First-principles data

Within HSE06 hybrid DFT, Zr4SeS3 (I4mm) (remark: doubtful: it includes the strain energy of another functional's geometry) is found to have an energy of mixing from ZrS and ZrSe in the P4/nmm structure of 12.95 meV/atom.